Simulation summary

Task: estimate the HSE06 result for a (10-10)-oriented surface of hexagonal Pd2YSi (space group P6_3/mmc) (14.7 Å film).
Answer: vacuum work function 3.50 eV

Task: estimate the HISS result for a (101)-oriented film of CrW2 (about 12 Å thick ({310} on the underlying cubic axes)).
Answer: vacuum work function 3.66 eV

Q: What does PBEsol give for a (001)-oriented surface of tetragonal CdTl2GeS4 (space group I-42m) (13.0 Å film)?
A: The vacuum work function is 5.44 eV.

Task: estimate the r2SCAN result for a (001)-oriented surface of monoclinic Ni8PtCo2 (space group C2/m) (16.1 Å film).
Answer: vacuum work function 4.27 eV